Computed values

At the PBEsol on HSE06 geometries level, Ge on Al's site next to Sc on Al's site in wurtzite AlN [P63mc] (charge 0, spin 1/2, about C1 symmetry, nucleus: N with 3 Al at 1.88 to 1.91 Å and 1 Ge at 1.93 Å, 1.93 Å from the atom with the most spin) (remark: this charge is never the stable one) shows an isotropic ¹⁴N hfcc of 47.4 MHz, an axial part b of the ¹⁴N hyperfine interaction (A∥ = a_iso + 2b) of 3.28 MHz, a ¹⁴N NQCC of 1.67 MHz and an atomic spin population (Voronoi partitioning) of 0.086 electrons.

At the DD-PBE0 on HSE06 geometries level, a pair made of a Si-for-B substitution and an Al-for-B substitution in h-BN (at the measured lattice, charge 0, spin 1/2, about C1 symmetry, nucleus: N with 3 B at 1.44 to 1.45 Å, 3.76 Å from the atom with the most spin) shows an isotropic ¹⁴N hfcc of 2.67 MHz, an axial part b of the ¹⁴N hyperfine interaction (A∥ = a_iso + 2b) of 0.52 MHz, a ¹⁴N NQCC of -0.10 MHz and an atomic spin population (Voronoi partitioning) of 0.014 electrons.